First-principles data

## CaTmNiGe₃ [Cmmm, #65], compare: mixture
PBEsol results
remark: 4f levels left out
V0 (PBEsol): 19.31 A^3/atom
formation energy calculated with the PBEsol functional: -0.682 eV atom⁻¹

## ThMnCuSi₂ [P4₂/mmc, #131]
r2SCAN results
formation energy: -0.61 eV atom⁻¹

## Tl2PdI4 [P21/c]
the learned potential PET-MAD, at its own relaxed structure and not DFT's results
mean atomic volume of the MLFF-optimized structure: 37.71 A^3/atom
formation energy ΔEf with structures relaxed and evaluated by a machine-learned interatomic potential: -0.536 eV atom⁻¹
energy relative to competing phases from a machine-learning potential at its own optimized geometries: 32 meV atom⁻¹

## KNaAu2O4 [C2/m]
HSE06 results
HSE06 bulk modulus: 58 GPa
G_HSE06: 24 GPa
HSE06 Young's modulus: 63 GPa

## Na₄CuO₂I₂ [Ibam, #72]
r2SCAN results
calculated density: 3.42 g/cm³
E_coh per atom: 3.11 eV atom⁻¹

## HgNb2CTe2 [P-3m1]
r2SCAN results
V/N: 22.3 A^3/atom

## Y2NiCoO6 [P21/c]
r2SCAN+U results
calculated density: 6.09 g/cm³
energy relative to competing phases: -6 meV atom⁻¹

## K₂RuSbO₆ [P23, #195]
r2SCAN results
V/N: 14.6 A^3/atom

## Hg12Te7 [Amm2]
r2SCAN results
formation energy: -0.10 eV atom⁻¹

## Tl2PbZrS4 [C2/c]
HSE06 results
calculated bandgap: 1.42 eV

## TlCuCdTe₂ [I-4m2, #119]
r2SCAN+rVV10 results
magnetic moment: 0.00 Bohr magnetons per atom

## Pa₂U [P6₃mc, #186]
r2SCAN results
formation energy: 0.12 eV atom⁻¹

## half-Heusler TiPtGe [F-43m]
r2SCAN results
calculated density: 9.97 g/cm³
E_coh per atom: 5.72 eV atom⁻¹

## anti-K2NiF4-type Ca₄Sb₂O
r2SCAN+rVV10 results
calculated density: 3.95 g/cm³
energy relative to competing phases: -74 meV atom⁻¹
E_coh per atom: 4.35 eV atom⁻¹

## PdPt₂I₆ [P-1, #2]
r2SCAN+rVV10 results
magnetic moment: 0.00 Bohr magnetons per atom

## ScAl3C3 [R3m]
HSE06 results
calculated minimum vertical gap between the valence and conduction bands: 2.41 eV

## CoFe2F6 [C2/m]
r2SCAN+U results
calculated bandgap: 2.70 eV

## Dy₂Se₃ [Pnma, #62]
PBE results
remark: 4f levels left out
calculated bandgap: 0.37 eV

## cubic K₂CrF₆
r2SCAN+U results
calculated bandgap: 1.19 eV

## Sr₅Mn₅Zn₄Ge₁₀ [I-4, #82]
r2SCAN results
V/N: 21.0 A^3/atom

## Fe9NbO16 [P3m1]
r2SCAN+U results
calculated density: 4.94 g/cm³
energy relative to competing phases: 51 meV atom⁻¹

## Cs₂SnAs₂ [Ibam, #72]
r2SCAN+rVV10 results
formation energy: -0.60 eV atom⁻¹

## TlCuS [Pnma, #62]
HSE06 results
calculated minimum vertical gap between the valence and conduction bands: 1.10 eV

## KAuS₂ [Pbam, #55], no spin
r2SCAN results
modulus of rigidity (G): 12 GPa
modulus of elasticity: 32 GPa

## Zr₁₀Fe₁₀Si₁₀H₉ [P-4, #81]
r2SCAN results
V/N: 12.4 A^3/atom

## Mn2VO4 [C2/m]
r2SCAN results
V/N: 11.1 A^3/atom

## BaPt₃Al₂ [P6/mmm, #191]
PBE results
magnetic moment: 0.00 Bohr magnetons per atom

## CsTl₂F₃ [P3₁, #144]
r2SCAN results
formation energy: -2.17 eV atom⁻¹

## LiAgI₂ [I4₁/amd, #141]
DD-RSH-CAM with spin-orbit coupling results
calculated bandgap: 3.35 eV

## CaSc₂O₄ [Cmcm, #63], gap: HSE06, wavelength: 589, thickness: 500
r2SCAN with independent particles and HSE06's gap, where absorption reaches 1 per μm results
remark: by direct transitions alone, 0.55 eV above the indirect gap
photon energy at which the absorption coefficient reaches 1 μm⁻¹: 5.04 eV

## LuOCl [R-3m, #166]
rev-vdW-DF2 results
calculated density: 6.83 g/cm³
energy relative to competing phases: -97 meV atom⁻¹

## B₂CN₂ [R3m, #160]
derived from r2SCAN and from AFQMC on cohesion (with the RPA's size correction) results
volumetric cohesive energy from auxiliary-field quantum Monte Carlo: 1.17 eV/Å³